DFT results

HfSi<sub>2</sub> (Cmcm), V_Hf-V_Si divacancy; RPBE + transition-state theory with r²SCAN vibrations (remark: the same calculation in r2SCAN missed its lab check on diffusion in compounds; a lower path may exist); log10 of the defect's own diffusion coefficient in cm²/s at 300 °C (along c) -19.5
Al<sub>3</sub>Ir (P6<sub>3</sub>/mmc), complex of one Ir atom on an Al site and one Al vacancy; r²SCAN + transition-state theory with r²SCAN vibrations (remark: this method missed its lab check on diffusion in compounds; a lower path may exist; a lower form of the defect may exist; the crystal distorts easily, so it may depend on the cell); log10 of the defect's own diffusion coefficient in cm²/s at 300 °C (along c) -23.4
titanium vacancy at a C54-structured TiSi<sub>2</sub> surface with (111) orientation and an outermost Si layer, ideal cut, with a the shortest axis and c the longest; r²SCAN + transition-state theory with r²SCAN vibrations (remark: this method missed its lab check on pure metals' adatoms; a lower path may exist; uses lower magnetic states in which it wasn't relaxed; another, rearranged cut of this plane is lower); log10 of the defect's own diffusion coefficient in cm²/s at 300 °C (along [-110]) -24.6; log10 of the surface mass-transport diffusivity δD in cm³/s at 100 °C (along [-110], stoichiometric crystal) -60.4; log10 of the surface mass-transport diffusivity δD in cm³/s at 300 °C (along [-110], stoichiometric crystal) -41.6; log10 of the surface mass-transport diffusivity δD in cm³/s at 400 °C (along [-110], stoichiometric crystal) -36.4
Ru_ad on Al/Ru-terminated Ru<sub>2</sub>Al<sub>3</sub>(110) (Os<sub>2</sub>Al<sub>3</sub> prototype), ideal truncation of the bulk crystal; RPBE + transition-state theory with r²SCAN vibrations (remark: the same calculation in r2SCAN missed its lab check on pure metals' adatoms; its lowest form is Ru on Al's site plus Al adatom; uses lower magnetic states in which it wasn't relaxed; this ideal face wouldn't be stable in equilibrium); log10 of the defect's own diffusion coefficient in cm²/s at 300 °C (along [-110]) -10.7; log10 of the surface mass-transport diffusivity δD in cm³/s at 100 °C (along [-110], stoichiometric crystal) -42.5; log10 of the surface mass-transport diffusivity δD in cm³/s at 300 °C (along [-110], stoichiometric crystal) -31.2; log10 of the surface mass-transport diffusivity δD in cm³/s at 400 °C (along [-110], stoichiometric crystal) -28.1
Lu adatom on Al-terminated L12 Al3Lu(110), lowest-energy termination, no surface reconstruction; PBEsol + transition-state theory with r²SCAN vibrations (remark: the same calculation in r2SCAN missed its lab check on pure metals' adatoms; its lowest form is Lu on Al's site plus Al adatom; a lower path may exist; this ideal face wouldn't be stable in equilibrium); log10 of the defect's own diffusion coefficient in cm²/s at 300 °C (along [001]) -9.7; log10 of the surface mass-transport diffusivity δD in cm³/s at 100 °C (along [001], stoichiometric crystal) -32.1; log10 of the surface mass-transport diffusivity δD in cm³/s at 300 °C (along [001], stoichiometric crystal) -23.7; log10 of the surface mass-transport diffusivity δD in cm³/s at 400 °C (along [001], stoichiometric crystal) -21.4
Ti_ad on Si/Ti-terminated TiSi(001) (FeB prototype), lowest-energy termination, no surface reconstruction; r²SCAN + transition-state theory with r²SCAN vibrations (remark: this method missed its lab check on pure metals' adatoms; its lowest form is Ti on Si's site plus Si adatom; may include the magnetism of the slab's underside; uses lower magnetic states in which it wasn't relaxed; this ideal face wouldn't be stable in equilibrium); log10 of the defect's own diffusion coefficient in cm²/s at 300 °C (along [010]) -6.9; log10 of the surface mass-transport diffusivity δD in cm³/s at 100 °C (along [010], stoichiometric crystal) -36.6; log10 of the surface mass-transport diffusivity δD in cm³/s at 300 °C (along [010], stoichiometric crystal) -27.4; log10 of the surface mass-transport diffusivity δD in cm³/s at 400 °C (along [010], stoichiometric crystal) -24.9
TaSi<sub>2</sub> (P6<sub>2</sub>22), complex of one Si atom on an Ta site and one Ta vacancy; r²SCAN + transition-state theory with r²SCAN vibrations (remark: this method missed its lab check on diffusion in compounds; a lower path may exist); log10 of the defect's own diffusion coefficient in cm²/s at 300 °C (in the basal plane) -44.5
Cu adatom on Al-terminated D513 Cu2Al3(0001), ideal truncation of the bulk crystal; PBEsol + transition-state theory with an assumed prefactor (remark: the same calculation in r2SCAN missed its lab check on pure metals' adatoms; no saddle was resolved above the path's highest minimum; the saddle point is unconfirmed; another, rearranged cut of this plane is lower; this ideal face wouldn't be stable in equilibrium); log10 of the defect's own diffusion coefficient in cm²/s at 300 °C -12.8; log10 of the surface mass-transport diffusivity δD in cm³/s at 100 °C (stoichiometric crystal) -29.4; log10 of the surface mass-transport diffusivity δD in cm³/s at 300 °C (stoichiometric crystal) -22.3; log10 of the surface mass-transport diffusivity δD in cm³/s at 400 °C (stoichiometric crystal) -20.3
CoSi (P2<sub>1</sub>3), complex of one Co atom on an Si site and one Si vacancy; RPBE + transition-state theory with r²SCAN vibrations (remark: the same calculation in r2SCAN missed its lab check on diffusion in compounds; uses lower magnetic states in which it wasn't relaxed); log10 of the defect's own diffusion coefficient in cm²/s at 300 °C -11.3
Re2Al (I4/mmm), Re vacancy; PBEsol + transition-state theory with an assumed prefactor (remark: the same calculation in r2SCAN missed its lab check on diffusion in compounds; the path's top is no true saddle, so the barrier is a little low); log10 of the defect's own diffusion coefficient in cm²/s at 300 °C (in the basal plane) -19.8
NbSi2 (P6222), Si on Nb's site paired with one Nb vacancy; PBEsol + transition-state theory with r²SCAN vibrations (remark: the same calculation in r2SCAN missed its lab check on diffusion in compounds; a lower path may exist); log10 of the defect's own diffusion coefficient in cm²/s at 300 °C (along c) -37.8
ZrAl (Cmcm), V_Zr-V_Al divacancy; r²SCAN + transition-state theory with r²SCAN vibrations (remark: this method missed its lab check on diffusion in compounds; a lower path may exist; uses lower magnetic states in which it wasn't relaxed); log10 of the defect's own diffusion coefficient in cm²/s at 300 °C (along a) -10.5
HfAl (Cmcm), interstitial Hf; r²SCAN + transition-state theory with r²SCAN vibrations (remark: this method missed its lab check on diffusion in compounds; its lowest form is Hf on Al's site plus Al interstitial); log10 of the defect's own diffusion coefficient in cm²/s at 300 °C (along c) -14.4
Al3Zr (I4/mmm), interstitial Zr, D023 structure; RPBE + transition-state theory with r²SCAN vibrations (remark: the same calculation in r2SCAN missed its lab check on diffusion in compounds; its lowest form is Zr on Al's site plus Al interstitial; a lower path may exist); log10 of the defect's own diffusion coefficient in cm²/s at 300 °C (along c) -34.6
PdAl (P2<sub>1</sub>3), Al interstitial; RPBE + transition-state theory with r²SCAN vibrations (remark: the same calculation in r2SCAN missed its lab check on diffusion in compounds; its lowest form is Al on Pd's site plus Pd interstitial; the barrier is too low for transition-state theory); log10 of the defect's own diffusion coefficient in cm²/s at 300 °C -4.3
V_Ni at the Si-terminated (101) surface of MnP-type NiSi, terminating atoms displaced, lowest energy found at the periodicity of the truncated bulk; RPBE + transition-state theory with r²SCAN vibrations (remark: the same calculation in r2SCAN missed its lab check on pure metals' adatoms; a lower path may exist; may depend on the cell's size; this form of the face wouldn't be stable in equilibrium); log10 of the defect's own diffusion coefficient in cm²/s at 300 °C (along [010]) -15.2